Computed values

[SevenNet-0 (machine-learned potential)] ordered In0.5GaAl0.5O3 [R3, no. 146], under uniaxial strain of -1.5% in the [1-100] direction: volume = 10.4 Å³ per atom
[PET-OMat-S+D3(BJ) (machine-learned potential)] tellurium diiodide [P4_2/mnm, no. 136]: volume = 47.8 Å³ per atom
[GGA-PBE] Ga3As2Sb [I-4m2, no. 119]: volume = 25.9 Å³ per atom
[GGA-PBEsol] TaTi2PdSi4 [Pmmm], at 20 GPa: volume = 13.0 Å³ per atom